Calculated properties

orthorhombic Hf-Zr-Ga compound Hf2ZrGa3 (No. 65) / PET-OMat-S (machine-learned potential) (remark: without LO-TO splitting) / top zone-centre optical mode 210 cm⁻¹
CsLi2Au3Br6 (C2/m) / r²SCAN+SOC / heat of formation -1.0 eV per atom
monoclinic titanium tantalum silicide (Ti2TaSi3) (No. 10) / hybrid DFT (HSE06) / cell volume per atom 15 Å³/atom
tetragonal barium gold gallium germanide (BaAu2GaGe) (No. 119) / DFT-PBEsol / heat of formation -0.6 eV per atom